## ordered NiGe0.75Si0.25 [P21/m]
r²SCAN results
g(EF): 0.27 per eV per atom